Simulation summary

According to r2SCAN + transition-state theory with a kT/h prefactor, a threefold-coordinated Si atom bonded to two O and one Si near the interface of SiO₂ on Si₀.₇₅Ge₀.₂₅(110) strained to the in-plane lattice constant of Si (1.4 Å into the amorphous SiO2 from interface 1, total charge -1, reaction: Si-H → H in one of that atom's back bonds) (remark: one path at one site in one model; the bonds that change differ from those named; an end point may not be fully relaxed; the reactants have a lower arrangement; the same calculation in HSE06 missed its lab check) has a log10 of the ZPE-corrected forward rate constant in s⁻¹ at 125 °C of 10.8 and a log10 of the ZPE-corrected forward rate constant in s⁻¹ at 400 °C of 11.9.
At the HISS + transition-state theory with a kT/h prefactor level, O vacancy close to the Si(001)/SiO₂ interface (1.3 Å into the amorphous SiO2 from interface 1, total charge 0, reaction: Si-Si + HF → Si-F + H-Si) (remark: one path at one site in one model; not checked against measurements) shows a log10 of the ZPE-corrected forward rate constant in s⁻¹ at 125 °C of -6.0, a log10 of the ZPE-corrected forward rate constant in s⁻¹ at 400 °C of 2.0, a log10 k_r (s⁻¹, ZPE-corrected, T = 125 °C) of -26.2 and a log10 k_r (s⁻¹, ZPE-corrected, T = 400 °C) of -10.0.